First-principles data

AuReN$_2$ [No. 194]; DFT-r2SCAN; B$_0$ 275 GPa